r2SCAN+rVV10 run on isolated Nb adatom on Os(0001) at an A step (square microfacet) (remark: this method missed its lab check on barriers) finished: E_d on the upper terrace (hop mechanism) = 0.555 eV, migration barrier along the step bottom, by hopping = 1.111 eV, step-descent barrier by hopping, from the upper step edge = 1.034 eV, Ehrlich–Schwoebel barrier for hopping (step-descent saddle energy minus terrace saddle energy) = 0.698 eV, step-edge exchange barrier for downward transport, referenced to the adatom at the upper edge = 0.915 eV, ΔE_ES for the exchange mechanism, E_TS(descent) − E_TS(terrace) = 0.579 eV
RPBE run on lone Hf adatom at a step of Ta(110) whose edge runs along a close-packed row (remark: the same calculation in r2SCAN+rVV10 missed its lab check on barriers) finished: E_d on the upper terrace (hop mechanism) = 0.351 eV, migration barrier along the step bottom, by hopping = 0.367 eV, step-descent barrier by hopping, from the upper step edge = 1.507 eV, Ehrlich–Schwoebel barrier for hopping (step-descent saddle energy minus terrace saddle energy) = 1.153 eV, step-edge exchange barrier for downward transport, referenced to the adatom at the upper edge = 0.530 eV, ΔE_ES for the exchange mechanism, E_TS(descent) − E_TS(terrace) = 0.176 eV
PBEsol run on a single Fe adatom at a B step (with a triangular microfacet) of Pt(111) (remark: the same calculation in r2SCAN+rVV10 missed its lab check on barriers) finished: E_d on the upper terrace (hop mechanism) = 0.245 eV, migration barrier along the step bottom, by hopping = 0.379 eV, step-descent barrier by hopping, from the upper step edge = 0.558 eV, Ehrlich–Schwoebel barrier for hopping (step-descent saddle energy minus terrace saddle energy) = 0.366 eV, step-edge exchange barrier for downward transport, referenced to the adatom at the upper edge = 0.443 eV, ΔE_ES for the exchange mechanism, E_TS(descent) − E_TS(terrace) = 0.251 eV
r2SCAN+rVV10 run on isolated Ni adatom on Cu(111) at an A step (square microfacet) (remark: this method missed its lab check on barriers) finished: E_d on the upper terrace (hop mechanism) = 0.062 eV, migration barrier along the step bottom, by hopping = 0.417 eV, step-descent barrier by hopping, from the upper step edge = 0.639 eV, Ehrlich–Schwoebel barrier for hopping (step-descent saddle energy minus terrace saddle energy) = 0.582 eV, step-edge exchange barrier for downward transport, referenced to the adatom at the upper edge = 0.353 eV, ΔE_ES for the exchange mechanism, E_TS(descent) − E_TS(terrace) = 0.295 eV